DFT results

## rubidium potassium platinum carbide RbKPtC2 in #156
PBEsol results
remark: doubtful
hole conductivity effective mass (directional harmonic mean): 0.453 m_e

## beryllium zinc mercury telluride BeZnHgTe3 in #9
PBEsol results
hole conductivity effective mass (directional harmonic mean): 0.219 m_e
G_VRH: 24.17 GPa
modulus of elasticity (Hill average): 62.47 GPa
polycrystalline Poisson's ratio ν (Hill average): 0.292
longitudinal wave speed cL in a polycrystal: 3.529 km/s

## Mg3CdSe2STe in #8
r²SCAN results
remark: doubtful
hole conductivity effective mass (directional harmonic mean): 0.585 m_e

## Al4BP5 in #160
r²SCAN results
hole conductivity effective mass (directional harmonic mean): 0.352 m_e

## K3Cu2AgC6 in C2/m
r2SCAN+D4 results
hole conductivity effective mass (directional harmonic mean): 1.107 m_e
ω_max(Γ) of the simulation cell: 2003 cm-1

## Ge4S2SeTe in Cm
TASK results
hole conductivity effective mass (directional harmonic mean): 0.204 m_e

## Ba2PdO4 in Cmmm
r2SCAN+D3(BJ) results
hole conductivity effective mass (directional harmonic mean): 1.163 m_e

## lithium silver hafnium selenide LiAg3HfSe4 in #215
TM results
hole conductivity effective mass (directional harmonic mean): 0.600 m_e

## Cd3HgS3Te in Cm
SOGGA11 results
remark: doubtful
hole conductivity effective mass (directional harmonic mean): 0.390 m_e

## BaSnZr2O6 in Imm2
AM05 results
hole conductivity effective mass (directional harmonic mean): 1.053 m_e

## ordered Cs1.5Rb0.5Se in #115
PBEsol results
hole conductivity effective mass (directional harmonic mean): 1.855 m_e
G_VRH: 5.62 GPa
modulus of elasticity (Hill average): 14.88 GPa
C11: 21.33 GPa
C12: 11.93 GPa

## Zn2Mg3S3Se2 in #160
r2SCAN+D3(BJ)-ATM results
hole conductivity effective mass (directional harmonic mean): 0.479 m_e

## RbScO2 in P4/nmm
LAK results
hole conductivity effective mass (directional harmonic mean): 2.053 m_e

## BiKSTe in #160
LDA results
remark: doubtful
hole conductivity effective mass (directional harmonic mean): 0.333 m_e

## Sc2AlN3 in Pmmn
r²SCAN results
hole conductivity effective mass (directional harmonic mean): 0.410 m_e
G_VRH: 160.6 GPa
modulus of elasticity (Hill average): 389.8 GPa
polycrystalline Poisson's ratio ν (Hill average): 0.214
longitudinal wave speed cL in a polycrystal: 10.23 km/s

## ZrHf2S2Se4 in #156
vdW-DF-cx results
hole conductivity effective mass (directional harmonic mean): 0.264 m_e

## Sr2OBr2 in #72
LDA results
remark: doubtful
hole conductivity effective mass (directional harmonic mean): 2.172 m_e

## zinc aluminum gallium oxide Zn4AlGa3O10 in #42
PBEsol results
hole conductivity effective mass (directional harmonic mean): 2.922 m_e

## B4PAs2Sb in R3m
r²SCAN results
hole conductivity effective mass (directional harmonic mean): 0.267 m_e

## Ga2In2Se3Te in #8
TASK results
hole conductivity effective mass (directional harmonic mean): 0.345 m_e

## copper indium zirconium selenide CuInZrSe3 in #11
optB88-vdW results
remark: doubtful: the gap is so narrow that the bands may be inverted
hole conductivity effective mass (directional harmonic mean): 0.418 m_e

## MgCaBa2C4O12 in #6
PBEsol results
remark: doubtful
hole conductivity effective mass (directional harmonic mean): 2.215 m_e

## Na3KRb2Cs2S4 in #42
LDA results
hole conductivity effective mass (directional harmonic mean): 1.671 m_e
mixing energy relative to CsRbNa2S2 and CsRbK2S2 in the P4mm structure: 12.72 meV/atom

## YGeNO2 in #74
mBJ results
hole conductivity effective mass (directional harmonic mean): 0.936 m_e